Simulation summary

crystal & theory & valence offset (film less substrate) [eV] & conduction offset (film less substrate) [eV] \\
\hline
Ba$_{2}$SnO$_{4}$(001) [I4/mmm]/CaHI(001) [P4/nmm] interface, fit 2 & r2SCAN+rVV10 with HSE06 band edges & 1.62 & 2.12 \\